Calculated properties

the gas-phase ligand exchange IrF6 + Al(CH3)3 → Ir(CH3)F5 + Al(CH3)2F
functional: ωB97M-V//ωB97X-D3(BJ)
Eckart tunnelling factor κ at 100 °C for the highest TS: 1
Eckart tunnelling factor κ at 200 °C for the highest TS: 1
Eckart tunnelling factor κ at 300 °C for the highest TS: 1
Eckart tunnelling factor κ at 400 °C for the highest TS: 1

aqueous cleavage of the Si-H bond of Si(OH)-H on an edge of a ten-atom cage cut from silicon and capped with H, as on a (100) face (a cluster model of silicon) by F⁻, 3 additional explicit H₂O, etchant at 1 mol L⁻¹, associative reaction path
functional: PBE0-D3(BJ)/SMD//B3LYP-D4
remark: this method missed its lab check
ΔG(separated reactants → reactant complex) at 25 °C: 14.8 kJ mol⁻¹
free energy of the adduct intermediate relative to the isolated reactants at 25 °C: 29.2 kJ mol⁻¹
TS2 free energy referenced to the infinitely separated reactants (Si–H bond rupture and 2-fold H transfer, 25 °C): 80.1 kJ mol⁻¹
Gibbs free energy of the product complex relative to the separated reactants at 25 °C: -38.2 kJ mol⁻¹

elementary step CHCHCHCHCCC* + O* → CCHCHCHCCC* + OH* on Mo(110)
functional: optB88-vdW//rev-vdW-DF2
remark: not checked against measurements
ΔE of reaction with adsorbates at infinite separation: 0.69 eV

4-formula-unit SrTiO<sub>3</sub> perovskite supercell with 1 Hf substituted for Ti, (110) layer strained to match SrRuO<sub>3</sub> in plane, space group P1, pseudocubic setting with a ≤ b
functional: PBEsol on r2SCAN+rVV10 geometries
remark: not checked against measurements; for one orientation of the dopants
average Born effective charge of Ti along the a axis: 6.60 e
⟨Z*<sub>bb</sub>⟩ of Ti: 6.64 e
mean Z*<sub>cc</sub>(Ti): 6.71 e
average Born effective charge of O along the a axis: -3.03 e
⟨Z*<sub>bb</sub>⟩ of O: -3.04 e
mean Z*<sub>cc</sub>(O): -3.08 e

an O vacancy with added H near the interface of amorphous HfO2 on amorphous SiO2, 1.2 Å into the amorphous HfO2 from interface 1
functional: TASK
remark: one site in one model; shallow levels aren't counted; the passivant doesn't stay bonded at the defect; includes a wider rearrangement of the stack; its rebonding leaves an atom further out short of a bond; its depth differs with its charge
q(E<sub>F</sub> = E<sub>VBM</sub>), a-HfO<sub>2</sub>: 3 e
stable charge state at the CBM of amorphous HfO<sub>2</sub>: -1 e

gas-phase dissociative electron attachment e⁻ + WCl5(OiPr) → WCl4(OiPr)⁻ + Cl
functional: B2GP-PLYP-D3(BJ)//ωB97X-D3(BJ)
remark: not checked against measurements
thermodynamic threshold (T = 0 K): -0.12 eV

Ca-doped polar orthorhombic Hf<sub>0.5</sub>Zr<sub>0.5</sub>O<sub>2</sub> (Pca2₁) with Ca on 3.12% of cation sites and charge-compensating vacancies on 1.56% of O sites, biaxially strained (-2%) (111) film, single Zr<sub>16</sub>Hf<sub>15</sub>CaO<sub>63</sub> SQS, coherent polarization reversal by exchange of the polar and nonpolar spacer layers
functional: r2SCAN+rVV10
remark: this method missed its lab check; real films switch at far lower fields
forward-switching intrinsic E<sub>c</sub>, from the steepest gradient of the energy–polarization path: 8.5 MV/cm
intrinsic E<sub>c</sub> from the steepest slope of the path (backward): 6.1 MV/cm

amorphous InGaZnO<sub>4</sub> with a low mass density of 5.24 g cm⁻³, Ga atom (bonded to 4 O at 1.76 to 2.08 Å), sample 3, generated by quenching, no defect introduced
functional: LAK on r2SCAN geometries
remark: such values missed their lab check; a learned potential made the glass
nuclear quadrupole coupling constant C_Q of ⁷¹Ga: 37.3 MHz